Simulation summary

Crystal & Space group & Case & Theory & Theoretical band gap [eV] & observed \\
\hline
ordered Mg2Zn0.5Hg0.5As2 & P3m1, no. 156 & superlattice, 1/1 stacking & HSE06 & 0.6 & - \\
ordered RbSr0.5Ca0.5P & P-4m2, no. 115 & - & BEEF-vdW & 1.3 & - \\
LiCu2Pd2In & Imm2 & 1 + 1 superlattice & PBEsol & 0.0 & - \\
scheelite-type barium tungstate & I41/a, no. 88 & - & DD-r2SCANH & 7.8 & - \\
2H-CuGaO2 & P63/mmc & - & PBE0 & 3.2 & CuGaO2 (delafossite): optical gap = 3.6 eV (direct absorption edge) \\
Ta3Au & P4/mmm, no. 123 & - & LDA & 0.0 & Ta3Au (A15, Pm-3n): band gap = 0 eV (a metal, no gap) \\
AgAuIn2 & Pmc21, no. 26 & superlattice, 1/1 stacking & HSE12s+SOC & 0.0 & - \\
trititanium aluminide & Pmmn, no. 59 & - & rSCAN & 0.0 & Ti3Al (P63/mmc): band gap = 0 eV (metallic, no gap) \\